First-principles data

## the gas-phase ligand exchange SiCl4 + AlH(CH3)2 → SiHCl3 + Al(CH3)2Cl
r2SCAN-D4//ωB97X-D3(BJ) results
remark: not checked against measurements
singlet TS enthalpy at 298 K with respect to the isolated reactants (step 1 of 2): -4.0 kJ mol⁻¹

## bimolecular oxidative-addition reaction between RuCl₄(g) and H₂(g) producing RuH₂Cl₄(g)
PBE0-D3(BJ)//ωB97X-D3(BJ) results
remark: the same calculation in ωB97M-V missed its lab check on activation energies; a ground state's spin is unsure; spin-contaminated; part of the path wasn't followed, so the barrier may be higher; a far lower saddle may exist
enthalpy of the singlet transition state relative to the separated reactants at 298 K: 89.8 kJ mol⁻¹

## vapor-phase ligand metathesis of HfF₄ with Al(C₂H₅)₃ giving Hf(C₂H₅)F₃ and Al(C₂H₅)₂F
PW6B95-D3(BJ)//ωB97X-D3(BJ) results
remark: not checked against measurements; one step's saddle wasn't found in DFT
singlet TS enthalpy at 298 K with respect to the isolated reactants (step 2 of 2): -54.5 kJ mol⁻¹

## gas-phase ligand exchange Pt(MeCp)(CH3)3 + AlH3 → PtH(MeCp)(CH3)2 + AlH2(CH3)
PBE0-D3(BJ)//ωB97X-D3(BJ) results
remark: not checked against measurements
singlet TS enthalpy at 298 K with respect to the isolated reactants (step 1 of 2): 21.3 kJ mol⁻¹